third transition state along the aqueous OH⁻ etching pathway of silicon, modeled as Si-Si bond cleavage in the Si(SiH₃)(OH)₂-SiH₃ cluster, 4 further explicit waters, etchant at 1 mol/L, associative path; at this point: H transfer / B3LYP-D4/C-PCM / Si-Si distance (bond to the leaving group) 4.173 Å / magnitude of the imaginary frequency 1111 cm-1
polar o-HfO₂ co-doped on the cation sublattice with Y (9.38%) and V (9.38%), cell relaxed to zero stress, single Hf₂₆Y₃V₃O₆₄ SQS, all units switched together via the tetragonal structure / r2SCAN+rVV10 / volume per cation site (at the transition state) 33.56 Å³ / calculated band gap (at the transition state) 2.5 eV
F-covered α-quartz SiO₂(0001) at 9.7 F nm⁻², etch step (*O)SiF3 + Cl(g) → *O• + SiClF3(g) (Cl• breaking the last Si-O back bond, from the Si side; once the site has reacted with 1 HF), 1.44 nm² surface cell / HSE06-D3(BJ)//r2SCAN+rVV10 with a CCSD(T) cluster correction (remark: not checked against measurements) / desorption energy of the gaseous product 0.41 eV
wurtzite GaN [P63mc], Li on Ga's site next to Zn on Ga's site, charge -1, spin 1, about Cs symmetry, nucleus: Ga with 4 N at 1.92 to 1.95 Å, 1.95 Å from the atom with the most spin / r2SCAN on HSE06 geometries (remark: the isotropic part lacks core polarization; in a test radical the isotropic part was over 25% off the all-electron value) / isotropic ⁶⁹Ga hyperfine coupling a -48.2 MHz / axial ⁶⁹Ga hyperfine coupling b (A∥ = a + 2b) 1.11 MHz